Calculated properties

Within DFT-PBEsol, Si randomly substituted for Zr in ZrN (space group Fm-3m) (2.9 per 100 lattice sites, or 6% of the Zr sites) is found to have a DOS at E_F of 0.32 states/(eV atom).

A free-standing (100) nanofilm (thickness 0.21 nm) of TiN (space group Fm-3m) (1 atomic layer) was studied in DFT-r2SCAN (remark: magnetic here, unlike the bulk, perhaps spuriously; another spin state competes), where its DOS at E_F equals 0.620 states/(eV atom).

A free-standing 0.65 nm diameter [100] nanowire of Nb (space group Im-3m) (6 atoms per repeat) was studied in RPBE on rescaled r2SCAN geometries (remark: functionals differ widely on its moments; its moments gain little, and may vanish with more k-points), where its DOS at E_F equals 0.839 states/(eV atom).

Within DFT-r2SCAN, a free-standing 0.45 nm thick (100) film of IrAl (space group Pm-3m) (3 atomic layers, both faces Al-terminated) is found to have a DOS at E_F of 0.625 states/(eV atom).

A free-standing (110) nanofilm (thickness 3.03 nm) of Cu (space group Fm-3m) (24 atomic layers) was studied in PBEsol on rescaled r2SCAN geometries, where its DOS at E_F equals 0.294 states/(eV atom).

Randomly placed Si atoms on Ta sites in TaN (space group P-6m2) (11.8 per 100 lattice sites, or 24% of the Ta sites) was studied in DFT-PBEsol (remark: many defects may have changed form on relaxing), where its DOS at E_F equals 0.19 states/(eV atom).

Within LDA on PBEsol geometries, amorphous Ru65Al35 (melt-quenched) (remark: a learned potential made the glass) is found to have a density of states at the Fermi energy N(E_F) of 0.84 states/(eV atom).

Within RPBE on rescaled r2SCAN geometries, a free-standing 3.11 nm thick (111) film of Ir (space group Fm-3m) (14 atomic layers, with 7.8 H atoms/nm² adsorbed in an ordered layer on the top face) is found to have a DOS at E_F per conductor atom of 1.08 states/(eV atom).

O atoms randomly occupying interstitial sites in Pd2Si (space group P-62m) (12.2 per 100 lattice sites) was studied in r2SCAN on PBEsol geometries (remark: from only two cells; the lattice partly rebuilt itself on relaxing; a cell changed shape, which a film might not allow), where its DOS at E_F equals 0.27 states/(eV atom).

Within LDA on PBEsol geometries, C atoms randomly occupying interstitial sites in Mo (space group Im-3m) (3.0 per 100 lattice sites) is found to have a DOS at E_F of 0.64 states/(eV atom).

Within RPBE on rescaled r2SCAN geometries, a free-standing 0.44 nm thick (0001) film of NbSi2 (space group P6222) (2 atomic layers) is found to have a DOS at E_F of 0.557 states/(eV atom).

A free-standing (100) nanofilm (thickness 0.77 nm) of NiSi (space group Pnma) (12 atomic layers, both faces Si-terminated and cut 0.87 Å above the next Ni layer, with 5.4 H atoms/nm² adsorbed in an ordered layer on the top face) was studied in PBEsol on rescaled r2SCAN geometries, where its DOS at E_F per conductor atom equals 0.735 states/(eV atom).

A free-standing (110) nanofilm (thickness 0.63 nm) of RuAl (space group Pm-3m) (3 atomic layers, with 7.9 O atoms/nm² adsorbed in an ordered layer on the top face) was studied in PBEsol on rescaled r2SCAN geometries (remark: functionals differ widely on its moments), where its DOS at E_F per conductor atom equals 1.02 states/(eV atom).

Within DFT-r2SCAN, a freestanding [100]-oriented nanowire, 2.14 nm in diameter, of NiAl (space group Pm-3m) (88 atoms per repeat, as Al44Ni44) is found to have a DOS at E_F of 0.461 states/(eV atom).

Within DFT-r2SCAN, a freestanding [001]-oriented nanowire, 0.65 nm in diameter, of CuAl2 (space group I4/mcm) (11 atoms per repeat, as Al7Cu4) (remark: partly reconstructed from the ideal cut) is found to have a DOS at E_F of 0.387 states/(eV atom).

A free-standing (10-10) nanofilm (thickness 0.7 nm) of Ru (space group P63/mmc) (6 atomic layers, both faces Ru-terminated and cut 0.78 Å above the next layer, with 8.7 Cl atoms/nm² adsorbed in an ordered layer on the top face) was studied in PBEsol on rescaled r2SCAN geometries (remark: functionals differ widely on its moments), where its DOS at E_F per conductor atom equals 1.43 states/(eV atom).

Randomly distributed Pt vacancies in PtAl (space group P213) (6.2 per 100 lattice sites, or 12% of the Pt sites) was studied in DFT-PBEsol, where its DOS at E_F equals 0.23 states/(eV atom).

A freestanding [2-1-10]-oriented nanowire, 0.81 nm in diameter, of Os (space group P63/mmc) (10 atoms per repeat) was studied in PBEsol on rescaled r2SCAN geometries (remark: functionals differ widely on its moments; its moments gain little, and may vanish with more k-points), where its DOS at E_F equals 1.63 states/(eV atom).

Within r2SCAN on PBEsol geometries, randomly distributed W vacancies in WSi2 (space group I4/mmm) (5.8 per 100 lattice sites, or 17% of the W sites) is found to have a DOS at E_F of 0.12 states/(eV atom).

Within r2SCAN on PBEsol geometries, randomly placed O atoms on C sites in TiC (space group Fm-3m) (12.0 per 100 lattice sites, or 24% of the C sites) is found to have a DOS at E_F of 0.31 states/(eV atom).

Within r2SCAN on PBEsol geometries, randomly placed Al vacancies in Al3Nb (space group I4/mmm) (D022 structure, 6.2 per 100 lattice sites, or 8% of the Al sites) is found to have a DOS at E_F of 0.45 states/(eV atom).

Randomly distributed V vacancies in VSi2 (space group P6222) (12.2 per 100 lattice sites, or 37% of the V sites) was studied in r2SCAN on PBEsol geometries, where its DOS at E_F equals 0.41 states/(eV atom).

Within r2SCAN on rescaled PBEsol geometries, a freestanding [110]-oriented nanowire, 0.46 nm in diameter, of Pt (space group Fm-3m) (3 atoms per repeat) (remark: functionals differ widely on its moments; its moments gain little, and may vanish with more k-points; another spin state competes) is found to have a DOS at E_F of 1.42 states/(eV atom).

Within DFT-r2SCAN, a free-standing (110) nanofilm (thickness 0.75 nm) of CoSi2 (space group Fm-3m) (4 atomic layers, with 5 N atoms/nm² adsorbed in an ordered layer on the top face) is found to have a DOS at E_F per conductor atom of 0.492 states/(eV atom).

Randomly placed Si vacancies in IrSi (space group Pnma) (6.0 per 100 lattice sites, or 12% of the Si sites) was studied in LDA on PBEsol geometries (remark: a cell changed shape, which a film might not allow), where its DOS at E_F equals 0.30 states/(eV atom).

Within DFT-PBEsol, Al randomly substituted for Zr in Al3Zr (space group Pm-3m) (5.8 per 100 lattice sites, or 23% of the Zr sites) is found to have a DOS at E_F of 0.37 states/(eV atom).

Within PBEsol on rescaled r2SCAN geometries, a free-standing (001) nanofilm (thickness 1.7 nm) of TiSi2 (space group Fddd) (with a the shortest axis and c the longest, 8 atomic layers, with 5.1 O atoms/nm² adsorbed in an ordered layer on the top face) is found to have a DOS at E_F per conductor atom of 0.448 states/(eV atom).

Within PBEsol on rescaled r2SCAN geometries, a free-standing 1.09 nm thick (112) film of NbP (space group I41md) (10 atomic layers, unlike faces with the top one Nb-terminated) (remark: functionals differ widely on its moments) is found to have a DOS at E_F of 0.421 states/(eV atom).

Within r2SCAN on PBEsol geometries, randomly distributed Si vacancies in LuSi (space group Cmcm) (6.2 per 100 lattice sites, or 12% of the Si sites) is found to have a DOS at E_F of 0.53 states/(eV atom).

A free-standing (100) nanofilm (thickness 0.66 nm) of CoSi (space group P213) (12 atomic layers, both faces Co/Si-terminated and cut 0.87 Å above the next Co/Si layer, with 5.2 O atoms/nm² adsorbed in an ordered layer on the top face) was studied in PBEsol on rescaled r2SCAN geometries, where its DOS at E_F per conductor atom equals 0.716 states/(eV atom).

Within LDA on PBEsol geometries, randomly distributed Pt vacancies in PtSi (space group Pnma) (12.0 per 100 lattice sites, or 24% of the Pt sites) (remark: the perfect host distorts too; a cell changed shape, which a film might not allow) is found to have a DOS at E_F of 0.26 states/(eV atom).

Within r2SCAN on PBEsol geometries, Ru randomly substituted for Al in Ru2Al3 (space group I4/mmm) (12.0 per 100 lattice sites, or 20% of the Al sites) (remark: run without spin, though such a defect may be magnetic; a cell changed shape, which a film might not allow) is found to have a DOS at E_F of 0.57 states/(eV atom).